First-principles data

Compound & Case & Functional & Remark & Result \\
\hline
W (110), bare & reaction HfCl4 → HfCl3* + Cl* at a full inhibitor layer of butanethiol (bound by BuSH → C4H9* + S* + ½ H2; 2.7 per nm²), less one molecule per cell,, cell footprint 1.48 nm² & rev-vdW-DF2//r2SCAN+rVV10 & not checked against measurements & adsorbed-product state energy with respect to the isolated reactants -2.34 eV \\
surface reaction C₂H₅* + O* ⟶ CH₃CH* + OH* on the Rh(111) slab & - & rev-vdW-DF2 & not checked against measurements & ΔE of reaction with adsorbates at infinite separation -0.08 eV \\